Computed values

[r2SCAN+rVV10] adsorbate-free InN(11-20), reaction NH3(g) → NH2* + H* (dissociative adsorption; NH2 goes to the In atom and H to the N atom) at two bonded surface atoms (bare In and bare N), 1.40 nm² cell: N-In distance at the transition state (a bond that the reaction forms) = 2.18 Å, H-N distance at the transition state (a bond that the reaction forms) = 1.31 Å, N-H distance at the transition state (a bond that the reaction breaks) = 1.34 Å, lower bound on the transition state's imaginary frequency = 1414 cm-1
[r²SCAN] amorphous InGaZnO_x (In/Ga/Zn molar ratio 1/3/6), O atom (bonded to 2 Ga and 1 Zn; 3.95 Å from the defect) at an O vacancy with one H 2.3 Å away (charge -1; as H on metal; the missing O was bonded to 1 Ga and 3 Zn; the metals nearest to the vacant site are Ga at 1.5 Å, Zn at 1.7 Å, Zn at 1.7 Å, Zn at 2.6 Å and In at 3.4 Å) (remark: such values missed their lab check; a learned potential made the glass; metals trap two of the electrons, and in HSE06 such forms are almost never as stable as charge +1): quadrupole coupling C_Q of ¹⁷O = 4.50 MHz, field-gradient asymmetry η = 0.66